| Compound | Space group | Functional | Calculated direct band gap [eV] |
|---|---|---|---|
| Pb2ZrO2Se2 | I4/mmm | r2SCAN | 1.990 |